Task: estimate the PBEsol result for thortveitite-type dicalcium diarsenate (C2/m, monoclinic).
Answer: average Ca-site bond length (6 nearest neighbors) 2.334 Å

Q: What does r2SCAN give for trigonal CaGa$_{2}$H$_{2}$ (P-3m1, trigonal) (at the lattice parameters of BaGa$_{2}$H$_{2}$)?
A: The average Ca-site bond length (6 nearest neighbors) is 2.669 Å.